First-principles data

Ti3TaP2 in I4mm by HSE -> cell volume per atom 14.6 Å^3/atom
MnH2 in I4/mmm, at 15 GPa by DFT-LDA (remark: not the ground state) -> cell volume per atom 4.8 Å^3/atom
NiCo3 in P-6m2 by SevenNet-0 (machine-learned potential) -> cell volume per atom 10.8 Å^3/atom
Ni3CrTe4 in R3m, spiral order, spins rotating in 120° steps by DFT-LDA -> cell volume per atom 21.5 Å^3/atom